Simulation summary

When BaPbSn2O6 (Amm2) is calculated with GGA-PBE, the m_e* is 0.22 m_0.
We ran MS2 on K3NaTe2O6 (P-3) and found that its m_e* is 1.20 m_0.